DFT results

According to r2SCAN, a (110)-oriented MoPAs surface (Cmc21) (film 12.4 angstroms in thickness) has a work function of 5.0 eV.

At the r²SCAN+D4+SOC level, the (101) surface of Sr2Cu6P5 (I4/mmm) (4.1 Å film) shows a work function of 3.5 eV.

At the PBE level, the (100) surface of MoRuAl4 (Cmmm) (4.5 Å film) shows a work function of 4.4 eV.

At the PBEsol level, a (010)-oriented NiPtGe2 surface (P21/m) (film 3.6 angstroms in thickness) shows a work function of 4.9 eV.

According to PBEsol, a (010)-oriented surface of nisbite (nickel diantimonide) (film 6.3 angstroms in thickness) has a work function of 4.4 eV.

At the r2SCAN level, a (010)-oriented NbTi2CN2 surface (Imm2) (film 6.4 angstroms in thickness) shows a work function of 3.1 eV.

At the PBEsol level, a (110)-oriented rock salt zirconium nitride surface (film 9.7 angstroms in thickness) shows a work function of 2.9 eV. In the lab, ZrN (Fm-3m) shows a work function of 3.9 eV.

At the r2SCAN level, a slab cut parallel to the (001) plane of Al2Ti (roughly 12 Å in thickness, outermost Al sites occupied by Ge) shows a work function of 3.8 eV.